Ni$_{5}$Pt$_{3}$ (space group Cmmm), gold substituting for platinum (next to 8 Ni and 4 Pt), 1 out of 12 | N12 (remark: doubtful: it includes the strain energy of another functional's geometry) | substitution energy: 0.53 eV
AuIn$_{4}$Pd$_{7}$ (space group Cm), near configuration | MACE-MPA-0 (machine-learned potential) | interaction energy of the pair (negative for attraction): 0.103 eV
Ba$_{2}$N$_{2}$Ni (space group I4/mmm), (001) surface plane, slab thickness = 18.9 Å | SevenNet-0 (machine-learned potential) | surface energy: 0.41 J/m²
Ge$_{2}$LaMgRh (space group I$\bar{4}$m2), (100) surface plane, slab thickness = 6.2 Å | HSEsol | work function: 3.70 eV
Al$_{3}$Pd$_{4}$Ti (space group R$\bar{3}$m) | PBEsol | lowest optical phonon at the zone centre (negative if imaginary): 59.32 cm⁻¹
S$_{4}$Se$_{4}$Sn$_{3}$Ta (space group Pm), tellurium substituting for selenium (site 1 of 3), 1 out of 8 | HSE06+D3(BJ) | density of states within about 0.4 eV of the Fermi level: 0.189 states/eV per atom
CdMgSe$_{2}$ (space group Cm), (010) surface plane, slab thickness = 4.3 Å | PBEsol | electron affinity: 3.65 eV
Ba$_{2}$S$_{3}$Sr (space group P$\bar{3}$m1) | HSE06 | mean electron mass: 0.43 electron masses
Ir$_{2}$NiSc$_{3}$ (space group P4/mmm), (101) surface plane, slab thickness = 12.0 Å | vdW-DF-cx | density of states within about 0.2 eV of the Fermi level: 0.418 states/eV per atom
Ag$_{2}$CsRbS$_{6}$ (space group C2) | TASK | calculated band gap: 2.35 eV
Al$_{3}$Au$_{4}$ (space group I4/mmm) | optB86b-vdW (remark: doubtful: it includes the strain energy of another functional's geometry) | energy of formation: -0.37 eV per atom
HfSbY (space group P4/nmm), (100) surface plane, slab thickness = 8.5 Å | PET-OMat-S (machine-learned potential) | surface energy: 1.25 J/m²
MgHg4Zn3S8 (space group P3m1), neutral Zn-on-Hg antisite (site 2 of 4), 48-atom cell, from the pure elements | HSE06 (remark: doubtful: it includes the strain energy of another functional's geometry) | defect formation energy: -1.56 eV
Cd$_{3}$Hg$_{5}$Se$_{8}$ (space group Pm) | HSE06 | calculated widest gap near the Fermi level: 0.392 eV | calculated gap between filled and empty levels: 0.392 eV
Cd$_{3}$MgSe$_{2}$Te$_{2}$ (space group P3m1), neutral tellurium self-interstitial, 48-site supercell | PBEsol | calculated widest gap near the Fermi level: 0.397 eV | calculated gap between filled and empty levels: 0.397 eV
Al$_{2}$Pd$_{5}$ (space group P$\bar{1}$) | HSE06 | density of states within about 0.4 eV of the Fermi level: 0.289 states/eV per atom
Ag$_{3}$Au$_{2}$, (0001) slab, roughly 12 Å in thickness, a {111} face of the cubic parent, outermost silver substituted with lithium | LDA+SOC | density of states within about 0.2 eV of the Fermi level: 0.386 states/eV per atom
In$_{4}$N$_{5}$Sc (space group I4/m), (100) surface plane, slab thickness = 10.9 Å | MACE-MPA-0 (machine-learned potential) | surface energy: 1.02 J/m²
Pd5Au4Ag2 (space group P-1), Li substituting for Ag, 1 in 6 | r²SCAN | density of states within about 0.4 eV of the Fermi level: 0.557 states/eV per atom
HfMgSn$_{2}$ (space group R$\bar{3}$m) | r²SCAN | energy of formation: -0.15 eV per atom
Nb$_{3}$Te$_{4}$ (space group P6$_{3}$/m), cadmium substituting for niobium, 1 out of 18 | r2SCAN-L | density of states within about 0.4 eV of the Fermi level: 0.418 states/eV per atom
C40 Si$_{2}$V, (11$\bar{2}$0) surface plane, slab thickness = 9.8 Å | HSE06 (remark: doubtful: it includes the strain energy of another functional's geometry) | surface energy: 2.43 J/m²
RbAgH2Br4 (space group I222), (010) surface, 4.0 Å film | r2SCAN+D3(BJ)-ATM | electron affinity: 2.19 eV
HfNiSi2 (space group P4/nmm), Pt substituting for Ni, 1 in 8 | r²SCAN | lattice constant a: 3.680 Å | lattice constant c: 8.831 Å | mean distance from the doped site to its 12 nearest neighbours: 2.660 Å | change in volume per atom: 1.228 %